orthorhombic Nb₂CsHO₅ (space group #33) / PBE0 / cell volume per atom: 15.9 Å3/atom
Ca3Y6Cu5Si5 (space group P-6m2) / r2SCAN / cell volume per atom: 24.1 Å3/atom